Computed values

| Compound | Symmetry | Case | Theory | Remark | Electron affinity [eV] | measured |
|---|---|---|---|---|---|---|
| SrCaOsH6 | F-43m | (110) surface, 7.8 Å film | DFT-r2SCAN | - | 1.99 | - |
| Ga3PAs2 | I-4m2 | (100) surface, 7.9 Å film | r2SCAN+D3(BJ) | - | 4.02 | - |
| ScInO3 | R-3 | (0001) surface, 19.4 Å film | DFT (LDA) | - | 3.82 | - |
| BiSb3Te6 | - | freestanding sheet | DFT-PBEsol | - | 4.34 | - |
| Sn2PbSSe2(10-10) surface | P-3m1, trigonal | 3.6 Å film | DFT-HSE06 | - | 4.10 | - |
| 3R-MoS2 | R3m | sheet, 5 layers | DFT (LDA) | doubtful | 4.28 | MoS2 (P63/mmc): electron affinity = 4 eV |
| half-Heusler CoZrSb(110) surface | - | 10.8 Å film | DFT-r2SCAN | - | 3.89 | - |
| ordered LiCl0.5I0.5(11-20) surface | R-3m, rhombohedral | 8.0 Å film | RPBE | - | 1.59 | - |
| GaSe (gallium selenide) | C2/m, monoclinic | freestanding sheet, 1 layer | r2SCAN+D3(BJ) | - | 3.46 | GaSe (phase not stated): electron affinity = 3.35 eV |
| skippenite (Bi2Se2Te) | R-3m, rhombohedral | freestanding sheet, 1 layer | rev-vdW-DF2 | - | 5.25 | - |
| LiSn2As2 (lithium tin arsenide) | - | thin film exposing the (11-20) face, about 8 Å thick, with Zn for the outermost Sn | DFT-PBEsol | - | 4.44 | - |
| KO3Br(11-20) surface | R3m, rhombohedral | 8.9 Å film | DFT-HSE06 | - | 1.78 | - |
| ordered Hg0.5Cd0.5S(10-10) surface | P6_3mc, hexagonal | 7.2 Å film | HSE06@PBE | - | 4.58 | - |
| PbSnTe2 (lead tin telluride) | P4/mmm, tetragonal | (110) face, 9.7 Å film | PW91 | - | 3.93 | - |
| As2Se3 (arsenic triselenide) | C2/m, monoclinic | freestanding sheet, 3 layers | HSE03 | - | 4.41 | - |
| BaSnO2 (barium tin oxide) | P2_1/c, monoclinic | (010) face, 16.4 Å film | HSE06@PBE | - | 1.40 | - |
| AlB2N3(100) surface | I-4m2, tetragonal | 8.1 Å film | DFT-PBEsol | - | 3.95 | - |
| Sr2ZrSnO6 (strontium zirconium tin oxide) | P4/mbm, tetragonal | (100) face, 11.6 Å film | DFT-r2SCAN | - | 3.28 | - |
| GaIn2As2Sb(100) surface | Imm2, orthorhombic | 8.6 Å film | HSEsol | - | 3.74 | - |
| ordered Sn0.5Ge0.5(0001) surface | R-3m, rhombohedral | 7.1 Å film, hydrogen-capped | RPBE | - | 4.15 | - |
| ordered Mg0.5Zn0.5Te(11-20) surface | R3m, rhombohedral | 6.6 Å film | HSE06@PBE | - | 3.34 | - |
| GaInAsSb(11-20) surface | R3m, rhombohedral | 4.3 Å film | WC | - | 3.53 | - |
| ScInN2 | P4/mmm | (110) surface, 9.2 Å film | HSE03 | - | 3.58 | - |
| ordered Ga0.5Al0.5P(11-20) surface | P3m1, trigonal | 7.6 Å film | DFT (LDA) | - | 4.10 | - |
| Hf2TiS6 (hafnium titanium sulfide) | C2/m, monoclinic | freestanding sheet, 1 layer | WC | - | 5.59 | - |
| HgCdSSe(11-20) surface | R3m, rhombohedral | 4.3 Å film | DFT (LDA) | - | 4.30 | - |
| BiAs | R3m | (11-20) surface, 12.6 Å film | DFT-PBEsol | - | 4.48 | - |
| cadmoselite (cadmium selenide) | - | (10-10) face, 18.6 Å film | DFT-r2SCAN | - | 4.54 | CdSe (wurtzite, P63mc): electron affinity = 4.95 eV (300 K) |
| 1T-hafnium disulfide | - | freestanding sheet, 5 layers | PBE+D3(BJ) | - | 5.23 | - |
| In3PAs2(110) surface | C222_1, orthorhombic | 11.4 Å film | TPSS | - | 3.84 | - |
| CdI2-type germanium diiodide | - | freestanding sheet, 1 layer | r2SCAN+rVV10 | - | 3.61 | - |
| SnHfN2Cl2 | - | freestanding sheet | DFT-HSE06 | - | 5.14 | - |